polar orthorhombic (Pca21) ZrO2 with Zn on 3.12% of the cation sites and compensating vacancies on 1.56% of the O sites, (111) film at 0% biaxial strain, one quasi-random Zr31ZnO63 cell by r2SCAN+rVV10 => density 5.962 g/cm³, effective polar phonon frequency 301 cm-1
gas-phase dissociation CoH(chd)⁺ (rearranged) → Co(chd) + H⁺, chd: 1,3-cyclohexadiene by ωB97M-V//ωB97X-D3(BJ) (remark: not checked against measurements; spin-contaminated; a ground state's spin is unsure) => dissociation energy at 0 K 10.01 eV
bare (110) face of tungsten, reaction Hf(NMe2)4 → C8H23HfN4* + H* (by C-H scission; Hf(NMe2)4 = tetrakis(dimethylamido)hafnium) at a full inhibitor layer of HCOOH (bound by HCOOH → CHO2* + ½ H2; 7.4 per nm²), less one molecule per cell,, 1.48 nm² of surface per supercell by r2SCAN+rVV10 (remark: not checked against measurements) => transition-state energy (relative to the separated reactants) 0.12 eV, activation barrier (from the adsorbed state) 1.06 eV, shift of the transition-state energy by the inhibitor (inhibited less uninhibited surface, each at its best site) 3.73 eV, reaction energy (from the separated reactants to the adsorbed products) -0.12 eV
CO* on bixbyite Y₂O₃(111) fluorinated with 3.1 bridging F per nm², adsorbed as the whole molecule, 0.52 per square nanometre by r2SCAN+rVV10 => net Bader charge on the adsorbate -0.01 e, vacuum level shift on adsorption -0.03 eV
gas-phase dissociation c-C5HF7 → C5F7 (SMILES FC1=[C]C(F)(F)C(F)(F)C1(F)F) + H, parent molecule: 1,3,3,4,4,5,5-heptafluorocyclopentene by B2GP-PLYP-D3(BJ)//ωB97X-D3(BJ) (remark: not checked against measurements) => bond dissociation energy at 0 K 5.07 eV
beryllium–iron neutral-atom pair in isolation, lowest state found, impact parameter b = 0, vs. Ecm by scalar-relativistic LDA (remark: not checked against measurements) => distance of closest approach (at 1 eV) 1.346 Å, distance of closest approach (at 3 eV) 1.246 Å, distance of closest approach (at 10 eV) 1.059 Å, distance of closest approach (at 30 eV) 0.857 Å, distance of closest approach (at 100 eV) 0.648 Å, distance of closest approach (at 300 eV) 0.459 Å
an isolated pair of neutral Ge and W atoms, lowest electronic state found, positive if the W end is positive by scalar-relativistic r2SCAN => dipole moment (0.8 Å apart) 4.16 D, dipole moment (0.9 Å apart) 3.87 D, dipole moment (1 Å apart) 3.50 D, dipole moment (1.1 Å apart) 1.20 D, dipole moment (1.2 Å apart) 1.27 D, dipole moment (1.3 Å apart) -0.79 D
gas-phase reaction MoCl3 → MoCl2 + Cl by CCSD(T)//PBE0-D3(BJ) => reaction enthalpy at 298 K 378.0 kJ/mol